chromium titanium hafnium nitride (CrTi2HfN4) [Cmmm, orthorhombic], uniaxially strained by -0.5% along [010] | PBEsol | net magnetic moment μ 0.12 μB per atom
RuCo7 intermetallic [P-6m2, hexagonal] | PBEsol | net magnetic moment μ 1.20 μB per atom